DFT results

reaction HI* + O* → OH* + I* on Si-terminated ZrSi2(021) (axes c < a < b) by optB88-vdW//rev-vdW-DF2 (remark: not checked against measurements) => ΔE_rxn (species adsorbed separately) -1.25 eV
In-Ga-O in the amorphous phase (In:Ga at. ratio 1:1), In atom (bonded to 5 O; 2.95 Å from the defect) at interstitial H (charge +1; as a hydroxyl; nearest metals Ga at 2.4 Å, In at 2.6 Å, In at 2.6 Å, In at 2.7 Å and In at 2.9 Å) by HSE06 on r2SCAN geometries (remark: such values missed their lab check, which had only other elements; a learned potential made the glass) => ¹¹⁵In C_Q 300 MHz
InSb (F-43m) with Be on 6.25% of the In sites (9.0×10²⁰ cm⁻³), periodic array of neutral dopants, at the undoped r2SCAN+rVV10 lattice, no spin-orbit coupling by LAK on r2SCAN geometries (remark: not checked against measurements) => folding-corrected band slope dE/dk at the Fermi surface relative to the undoped band's 0.97, Bloch character of the unfolded band at the Fermi energy 97 %, site-projected band weight on Be (Fermi surface) 0.9 %, host band weight on the substitution site before doping (at the Fermi surface) 1.4 %
OH-covered a-HfO2 with 6.7 OH sites per nm², reaction O-H* + HfCp(NMe2)3 → O-Hf(C5H5)(NMe2)2* + HNMe2 (first ligand exchange), calculated in a cell of 1.19 square nanometers by r2SCAN+rVV10 (remark: not checked against measurements; includes a rearrangement of the surface; one patch of a glass that a learned potential made) => E_ads before reaction (negative = bound) -1.66 eV
polar orthorhombic (Pca21) HfO2 with Mg on 3.12% of the cation sites and Ta on 6.25% of the cation sites, stress-free, one quasi-random Hf29Ta2MgO64 cell, uniform polarization reversal with the polar and spacer layers swapping roles by r2SCAN+rVV10 => mean anion displacement between the two polarization states, relative to the cations 0.565 Å, average dynamical charge per anion along the switching path -1.96 e
anatase (titania), substitutional bismuth on the titanium site, charge -1, atom: Bi with 6 O at 2.17 to 2.30 Å, part of the defect by PBEsol ΔSCF on r2SCAN geometries (remark: such values missed their lab check, which had only other elements; the frozen core may make Bi's shifts too large) => Bi 4f core-level binding energy shift relative to substitutional Bi on the Ti site in charge state +1 -0.96 eV
clean Cu(111), O atom (in C4CoO4; bonded to C; O-C 1.14 Å; one of 2 alike) of reacted Co2(CO)8 (split into 2 × C4CoO4 (on Cu)), surface coverage 1.14 nm⁻² by r2SCAN on r2SCAN+rVV10 geometries (remark: other products may be lower) => Q_Bader of O (ground state) -1.11 e
clean Cu2O(111), Cl atom (in C3H7Cl2Si; bonded to Si) of reacted Si(nPr)Cl3 (split into C3H7Cl2Si (on Cu and O) and Cl (on Cu)), surface coverage 0.81 nm⁻² by r2SCAN on r2SCAN+rVV10 geometries (remark: another termination may be more stable; the surface is metastable, as it has a lower form; includes a rearrangement of the slab; other products may be lower) => Q_Bader of Cl (ground state) -0.75 e, Bader charge on Cl in the core-hole state, including the charge of the hole 0.00 e, gain in QTAIM electron population of the adsorbate due to the core hole (exaggerates the charge transfer) 0.21
LaCl3(10-10), ligand transfer Cl* + Zn(C2H5)2 → C2H5* + ZnCl(C2H5), which hands C2H5 to a top La atom (originally bonded to 8 Cl), 1.96 nm² cell by r2SCAN+rVV10 => r(C-La) at the TS, bond formed 2.51 Å, r(Zn-Cl) at the TS, bond formed 2.49 Å, Zn-C separation at the saddle point (bond broken in the reaction) 2.77 Å, Cl-La separation at the saddle point (bond broken in the reaction) 3.11 Å, lower bound on the imaginary frequency of the transition state 61 cm-1
reconstructed amorphous Al2O3 with F, one impact of a neutral 50 eV Ar atom, incident at 90° to the surface plane, undeflected path 0.41 Å from Al and 1.94 Å from O, respectively 1.6 and 0.8 Å beneath the highest host atom, depth positive below that atom, target temperature 0 K by r2SCAN molecular dynamics (remark: one trajectory, not a mean; a learned potential made the glass) => kinetic energy of the target slab 32.6 fs into the simulation 26.20 eV, kinetic energy of the target slab 50.4 fs into the simulation 25.24 eV, kinetic energy of the target slab 151 fs into the simulation 15.60 eV, kinetic energy of the target slab 210 fs into the simulation 15.70 eV, kinetic energy of the target slab 261.6 fs into the simulation 13.80 eV, kinetic energy of the target slab 314.4 fs into the simulation 12.06 eV
aqueous-phase H2O2 oxidation of the Si(SiH3)(OH)2-SiH3 cluster model of Si at its Si-Si bond, 1 extra explicit H2O, etchant concentration 1 mol/L, multi-step oxidative route by ωB97M-V/C-PCM//B3LYP-D4 (remark: this method missed its lab check) => Gibbs free energy of the reactant complex relative to the separated reactants at 25 °C 23.4 kJ/mol, first transition-state Gibbs energy referenced to infinitely separated reactants (silicon–oxygen bond formation and 2 hydrogen transfers, 25 °C) 109.4 kJ/mol, Gibbs free energy change for forming the intermediate adduct from the separated reactants at 25 °C 69.3 kJ/mol, second transition-state free energy at 25 °C for silicon–oxygen bond formation with hydrogen transfer and cleavage of the Si–Si and O–O bonds, referenced to infinitely separated reactants 83.8 kJ/mol, product-complex free energy at 25 °C, referenced to the free reactants -536.8 kJ/mol
reconstructed amorphous SiO2 with F, one impact of a neutral 25 eV Kr atom, normal incidence, aimed 0.1 Å from the highest Si atom, on a line passing 0.89 Å from an F 0.8 Å above the top and 0.10 Å from an Si 0.4 Å below the top, slab at 0 K, depths below the host's highest atom, negative above it by r2SCAN molecular dynamics (remark: one trajectory, not a mean; a learned potential made the glass) => nearest-neighbor distance of the projectile at t = 1.3 fs 3.37 Å, nearest-neighbor distance of the projectile at t = 9.8 fs 2.75 Å, nearest-neighbor distance of the projectile at t = 18.5 fs 2.18 Å, nearest-neighbor distance of the projectile at t = 27.7 fs 1.88 Å, nearest-neighbor distance of the projectile at t = 39.6 fs 2.09 Å, nearest-neighbor distance of the projectile at t = 50.5 fs 1.89 Å
amorphous oxide with a metal composition of In:Ga:Zn = 1:2:1, Ga atom (bonded to 4 O at 1.83 to 1.84 Å), quenched structure 8, no defects by r2SCAN meta-GGA (remark: such values missed their lab check; a learned potential made the glass; the sign means little, as η is near 1) => ⁷¹Ga quadrupole coupling constant (C_Q) -3.4 MHz, asymmetry parameter η of the electric field gradient tensor 0.98
BeO (wurtzite), Zn content 41.7% of cation sites, stress-free, single Be28Zn20O48 special quasirandom structure, collective polarization reversal through the hexagonal-BN-like intermediate by r2SCAN+rVV10 => volume per cation site (TS) 18.18 Å^3, transition-state c/a ratio 1.566, calculated band gap (at the transition state) 3.34 eV
gas-phase formation of Ta(CH3O)4(SiH3) and CH3OH from Ta(CH3O)5 and SiH4 by silylation by transition-state theory with Eckart tunneling on r2SCAN-D4//ωB97X-D3(BJ) (remark: not checked against measurements) => common logarithm of the high-pressure limiting rate coefficient in cm³ molecule⁻¹ s⁻¹ at 100 °C -30.2, common logarithm of the high-pressure limiting rate coefficient in cm³ molecule⁻¹ s⁻¹ at 200 °C -26.6, common logarithm of the high-pressure limiting rate coefficient in cm³ molecule⁻¹ s⁻¹ at 300 °C -24.3, common logarithm of the high-pressure limiting rate coefficient in cm³ molecule⁻¹ s⁻¹ at 400 °C -22.6
wurtzite AlN (space group P63mc), Y on Al's site next to a vacancy of N, charge -2, spin 1/2, about Cs symmetry, nucleus: N with 4 Al at 1.86 to 1.99 Å, 3.53 Å from the atom with the most spin, mean of 2 alike by r2SCAN on HSE06 geometries (remark: in a test radical the isotropic part was over 25% off the all-electron value) => a_iso(¹⁴N) 35.5 MHz, ¹⁴N anisotropic hyperfine constant b (A∥ = a + 2b) 2.62 MHz